compound	space group	theory	N(E) within ~0.4 eV of E_F [states/eV per atom]
orthorhombic Al3BP3Sb	Pmm2, orthorhombic	DFT-LDA	0.095